DFT results

## OH-terminated amorphous SiO2 (4.1 OH nm⁻²), O atom (in C2H5OSb; bonded to C and Sb) of the adsorbed product of the step O-H* + O-Sb(OEt)2* → (O)2Sb(OEt)* + EtOH (earlier: Sb(OEt)3 binds at O-H and loses OEt as EtOH), surface concentration Γ = 0.69 nm⁻²
r²SCAN ΔSCF on r²SCAN+rVV10 geometries results
remark: not checked against measurements; one small patch, and a learned potential made the glass; the surface is metastable, as it has a lower form; the product may have lower forms
initial-state part of the O 1s shift (relative to O bonded to C and Sb in gaseous Sb(OEt)3): 0.64 eV